## hydroxylated h-La2O3(0001) with 10.0 OH nm⁻², surface O atom (bonded to H and 3 La; 0.2 Å below the adsorbate-free surface's top heavy atom) beside reacted SiHCl3 (split into Cl2HSi (on O) and Cl (on La)), adsorbate coverage of 0.83 per nm²
r2SCAN ΔSCF on r2SCAN+rVV10 geometries results
remark: its lab check passed, but had no case like this; one of several forms of this termination; the surface is metastable, as it has a lower form; the substrate's O line converged slowly; other products may be lower
initial-state part of BE(O 1s) − BE(substrate O 1s): 0.62 eV

## pristine monoclinic HfO2(-111), O atom (bonded to H and O, and to Hf of the surface; donating an H bond to O) of intact adsorbed H2O2, adsorbate coverage of 0.76 per nm²
r2SCAN ΔSCF on r2SCAN+rVV10 geometries results
remark: its lab check passed, but had no case like this; at best metastable, as a reacted form is lower
initial-state part of BE(O 1s) − BE(substrate O 1s): 1.83 eV